DFT results

Co(CO)3(NO) adsorbed on Si-terminated CoSi2(111) precovered with 16.1 Si per nm², 1.12 nm² cell; rev-vdW-DF2; minimum adsorbate–surface Co–Si distance 2.32 Å; minimum adsorbate–surface N–Si distance 1.78 Å; minimum adsorbate–surface O–Si distance 1.72 Å; longest Co–C bond in the adsorbed species 1.80 Å; longest C–O bond in the adsorbed species 1.16 Å; internal Co-N bond length of the adsorbate 1.95 Å
P(NMe2)3 adsorbed on α-cristobalite SiO2(101) with 4.9 single silanols per nm², intact molecule, surface coverage 0.61 nm^-2; r2SCAN+rVV10; shortest H-bond distance r(H···N), surface O-H donor 1.59 Å; maximum change in P–N bond length upon adsorption 0.041 Å; maximum change in C–N bond length upon adsorption 0.019 Å
hydroxylated monoclinic ZrO2(-111), with 4.5 bridging OH per nm², surface Zr atom (bonded to 6 O, and to Cl of the adsorbate; 1.2 Å below the adsorbate-free surface's top heavy atom) beside reacted SiH2Cl2 (split into SiH2 (on O) and 2 × Cl (on Zr)), coverage 0.75 per nm²; HSE06 ΔSCF on r2SCAN+rVV10 geometries (remark: its lab check passed, but had no case like this; other products may be lower; less sure for a transition metal in a compound); E_B(Zr 3d5/2) − E_B(substrate Zr 3d5/2) 0.20 eV
the aqueous cleavage of the Si-O bond of Si(OSiH3)(OH)2-OSiH3 (a cluster model of SiO2) by HF2⁻, 3 further explicit waters, etchant at 1 mol/L, associative path; r2SCAN-D4/SMD//B3LYP-D4 (remark: this method missed its lab check); Gibbs free energy of the reactant complex relative to the separated reactants at 25 °C 3.2 kJ/mol; first transition-state free energy with respect to infinitely separated reactants (silicon–fluorine bond formation and hydrogen transfer, 25 °C) 37.2 kJ/mol; relative free energy ΔG of the adduct IM1 at 25 °C (separated reactants taken as zero) 25.2 kJ/mol; G(INT2, adduct) − G(separated reactants) at 25 °C 32.1 kJ/mol; G_rel of the 3rd TS (Si-O bond-breaking step, T = 25 °C, zero at isolated reactants) 35.1 kJ/mol; Gibbs free energy change from the separated reactants to the product complex at 25 °C 5.6 kJ/mol
intermetallic Au3Cd5 (I4/mcm), r2SCAN lattice parameters and atomic positions; r2SCAN + spin-orbit coupling + Boltzmann transport with a constant mean free path (remark: the same calculation in r2SCAN missed its lab check); ordinary R_H at 295 K (H ∥ a, low-field limit, negative if electron-like) -4.10 ×10⁻¹⁰ m³/C; initial slope dρ_H/dB of the ordinary Hall resistivity at 295 K for B ∥ c (negative if electron-like) -8.65 ×10⁻¹⁰ m³/C; direction-averaged ordinary low-field Hall coefficient R_H at 295 K (negative for electrons) -5.62 ×10⁻¹⁰ m³/C
reduced-density amorphous InGaZnO4 (ρ = 5.24 g cm⁻³), H atom (neighbours In at 1.86 Å (which has 4 O), In at 1.94 Å (5 O); nearest O at 2.71 and 2.79 Å) at an O vacancy holding one H (charge +1; as H on metal; the missing O was bonded to 2 In and 1 Zn; nearest metals In at 2.0 Å, In at 2.1 Å, Zn at 2.2 Å, Zn at 3.1 Å and Ga at 3.2 Å); HSE06 on r2SCAN geometries (remark: such values missed their lab check, which had only other elements; a learned potential made the glass); ²H NMR quadrupolar coupling parameter C_Q 0.069 MHz; asymmetry parameter η of the electric field gradient tensor 0.05
amorphous 2:1:1 indium-gallium-zinc oxide, O atom (bonded to 2 In and 1 Ga at 1.82 to 2.13 Å), melt-quench model no. 5, without defects; LAK on r2SCAN geometries (remark: such values missed their lab check; a learned potential made the glass); ¹⁷O quadrupole coupling constant (C_Q) 4.56 MHz
amorphous Si3N4 with surface densities of 4.3 NH2 and 4.3 NH per nm², reaction [C2H3O2]* + MoO2Br2 → Br* + [C2H3O2]MoO2Br at a full inhibitor layer of acetic acid (bound by AcOH + NH2* → C2H3O2* + NH3; 4.3 per nm²), surface cell area 1.16 nm²; r2SCAN+rVV10 (remark: not checked against measurements; its edge-sharing tetrahedra may be unusually reactive; one patch of a glass that a learned potential made; the separated products may be too high; the slab has a lower form); E(separated products) − E(separated reactants) 0.59 eV
Si(111):H with a single H on every topmost Si atom, surface Si atom (bonded to H and 3 Si; level with the surface's top heavy atom; one of 9 alike); r2SCAN on r2SCAN+rVV10 geometries; ground-state Bader charge of Si 0.69 e; q_Bader(Si) with the core hole (hole charge included) -0.79 e
the gas-phase reaction InH2(NMe2) → InH(NMe2) + H; a collision-limit estimate on CCSD(T)//PBE0-D3(BJ) (remark: not checked against measurements); common logarithm of an upper bound on the high-pressure-limit rate constant in s⁻¹ at 200 °C -16.5; common logarithm of an upper bound on the high-pressure-limit rate constant in s⁻¹ at 300 °C -10.7; common logarithm of an upper bound on the high-pressure-limit rate constant in s⁻¹ at 400 °C -6.6
gas-phase reaction Co(acac)2 + HF → CoF(acac) + Hacac, acac: acetylacetonato; ωB97M(2)//PBE0-D3(BJ) (remark: not checked against measurements); reaction enthalpy ΔH_r at T = 298 K 87.0 kJ/mol
gas-phase reaction H2O + Si(OH)3(Si(OH)3) → SiH(OH)3 + Si(OH)4, second reactant: a molecular model of an oxygen vacancy, which is an Si-Si bond; surface modeled: silica; r2SCAN-D4//ωB97X-D3(BJ) (remark: not checked against measurements); enthalpy change of the reaction at 298 K -136.7 kJ/mol